Simulation summary

| crystal | space group | method | bulk modulus [GPa] |
|---|---|---|---|
| Cr4FeBe7 | P-3m1 | DFT-r2SCAN | 112 |